## PbSnO2, sheet
r2SCAN results
remark: doubtful
ionization potential: 4.3 eV